DFT results

formula  space group  case  theory  remark  substitution energy [eV]
InSb (indium antimonide)  P3m1  Si incorporated on the Sb sublattice (SiSb), 1 of 18 replaced  BEEF-vdW  doubtful  1.1
Nb3Mo3PtAl  R3  Pb substituting for Al, 1 in 4  PET-MAD-S 1.6 (machine-learned potential)  -  1.8
ZrTi₃Ru₂  P4/mmm  W incorporated on the Ti sublattice (WTi) (13-fold site), 1 of 12 replaced  DFT-r2SCAN  -  1.0
Y₈GeTe₃Se₃  R3̄m  S incorporated on the Te sublattice (STe), 1 of 6 replaced  r²SCAN+D3(BJ)  doubtful: it includes the strain energy of another functional's geometry  -1.4
TaWMo₂Se₈  Cm  Sb incorporated on the Mo sublattice (SbMo) (site 1 of 2), 1 of 4 replaced  DFT-r2SCAN  doubtful: it includes the strain energy of another functional's geometry  4.4
TiIrRhIn  I4̄m2  Nb incorporated on the Ti sublattice (NbTi), 1 of 8 replaced  DFT-r2SCAN  -  1.0
AgSn5Sb4  Fmmm  In substituting for Sn (next to 1 Ag and 5 Sb), 1 in 15  r²SCAN+D3(BJ)-ATM  -  -0.2
In₅GaAs₂Sb₄  Pm  Ge incorporated on the Sb sublattice (GeSb) (site 4 of 4), 1 of 8 replaced  r²SCAN+SOC  doubtful: it includes the strain energy of another functional's geometry  0.6